Computed values

Crystal & Symmetry & Functional & Remark & Site magnetic moment (max.) [Bohr magnetons] & Magnetization [T] & Unsigned degree of spin polarisation at EF [%] & Magnetic energy difference ΔE = E_other − EFM (lowest-energy other order) [meV per magnetic atom] \\
\hline
Sc₂Co₃Cu & #166 & DFT-r2SCAN & - & 1.60 & 0.47 & 2 & 12 \\
MoPd₇ & #139 & DFT-r2SCAN & the magnetic order is undecided & 0.54 & 0.00 & 0.00 & -2 \\